- hafnium platinum boride (HfPt2B2) (space group I4/mmm): WC density of states within about 0.2 eV of the Fermi level 0.327 states/eV per atom